DFT results

Calculations on a surface Y atom (bonded to 5 O, and to F and O of the adsorbate; 1.6 Å below the adsorbate-free surface's top heavy atom) beside the adsorbed product of the step OH* + CF3COOH → O2CCF3* + H2O on hydroxylated bixbyite Y2O3(111), with 3.1 bridging OH per nm² (coverage 0.52 per nm²) with r²SCAN ΔSCF on r²SCAN+rVV10 geometries (remark: its lab check passed, but had no case like this; its calibration, in a metal, may not carry over; the product may have lower forms; less sure for a transition metal in a compound) yield an Y 3d5/2 core-level binding energy (CLBE, from the surface's pre-adsorption vacuum level, aligned to one measured peak) of 160.19 eV.